DFT results

| Formula | Space group | System | Theory | Spin polarization P close to the Fermi level [%] | Largest on-site spin moment [μB] | E_strained − E_unstrained [meV per atom] | Uniaxial stress (tension positive) [GPa] |
|---|---|---|---|---|---|---|---|
| Cu₂Ag₂EuBaGe₄ | C222 | under uniaxial strain of +2% in the [001] direction | PBEsol | 52.62 | 6.744 | 1.815 | 1.478 |